DFT results

[PET-OMat-S (machine-learned potential)] Ca3Au2AgIn3 (space group #189), (10-10) face, 20.5 Å slab: specific surface energy = 0.74 J m-2
[PET-OMat-S (machine-learned potential)] LaNiGe2 (space group #62), (001) face, 10.5 Å slab: specific surface energy = 0.99 J m-2
[SevenNet-0 (machine-learned potential)] CaCuBi (space group #62), (010) face, 11.5 Å slab: specific surface energy = 0.55 J m-2
[PET-MAD-S 1.6 (machine-learned potential)] Cs2SnCl4Br2 (space group #139), (100) face, 15.0 Å slab: specific surface energy = 0.12 J m-2
[r2SCAN+D3(BJ)] NaCl-type ScSe, (110) face, 15.3 Å slab: specific surface energy = 1.13 J m-2
[HISS] Ta3WRu2 (space group P4/mmm), (101) surface, 6.0 Å film (remark: doubtful: it includes the strain energy of another functional's geometry): specific surface energy = 3.66 J m-2
[optB88-vdW] Zr4Al (space group #87), (001) face, 8.5 Å slab (remark: doubtful: it includes the strain energy of another functional's geometry): specific surface energy = 1.73 J m-2
[PBEsol] Sc2FeAl4Ge2 (space group #139), (101) face, 7.8 Å slab: specific surface energy = 1.66 J m-2
[r2SCAN+SOC] RaCa2As2 (space group #164), (10-11) face, 11.2 Å slab (remark: doubtful: it includes the strain energy of another functional's geometry): specific surface energy = 0.47 J m-2
[LDA] VNi2Ga (space group P4/mmm), (110) surface, 7.4 Å film (remark: doubtful: it includes the strain energy of another functional's geometry): specific surface energy = 2.33 J m-2
[r2SCAN+SOC] NbAu2 (space group #139), (001) face, 12.1 Å slab: specific surface energy = 1.21 J m-2
[MACE-MPA-0 (machine-learned potential)] YbAu3 (space group #59), (001) face, 5.2 Å slab (remark: doubtful: the cells may differ in a second way, such as a distortion that only some of them made, so their differences needn't come from the stated change): specific surface energy = 0.55 J m-2
[HSE06] Ti3Ga (space group #59), (100) face, 6.9 Å slab (remark: doubtful: it includes the strain energy of another functional's geometry): specific surface energy = 2.16 J m-2
[PET-OMAD-S (machine-learned potential)] WSnS3Te (space group #44), (110) face, 10.5 Å slab: specific surface energy = 0.34 J m-2
[PBEsol] KICl2 (space group #15), (001) face, 13.0 Å slab: specific surface energy = 0.06 J m-2
[BEEF-vdW] Ba2Au2Sn (space group #71), (010) face, 9.6 Å slab (remark: doubtful: it includes the strain energy of another functional's geometry): specific surface energy = 0.43 J m-2
[HSE06] Zr6In2N (space group #225), (111) face, 20.6 Å slab (remark: doubtful: it includes the strain energy of another functional's geometry): specific surface energy = 1.69 J m-2
[PBEsol] SrCaAuAl (space group #38), (010) face, 8.7 Å slab: specific surface energy = 0.68 J m-2
[PET-OMat-S (machine-learned potential)] MgLa3Al (space group #63), (001) face, 5.4 Å slab: specific surface energy = 0.69 J m-2
[PBEsol] Sc5C (space group R-3m), (11-20) surface, 8.1 Å film: specific surface energy = 1.56 J m-2
[MACE-MPA-0 (machine-learned potential)] δ-LiAlO2, (110) face, 5.5 Å slab: specific surface energy = 1.67 J m-2
[r2SCAN] K2CdSbH (space group #11), (010) face, 7.2 Å slab: specific surface energy = 0.35 J m-2
[PET-MAD-S 1.6 (machine-learned potential)] Mg6CuZn (space group #139), (100) face, 8.8 Å slab: specific surface energy = 0.85 J m-2
[r2SCAN+SOC] CsGaSe2 (space group #15), (001) face, 11.3 Å slab (remark: doubtful: it includes the strain energy of another functional's geometry): specific surface energy = 0.34 J m-2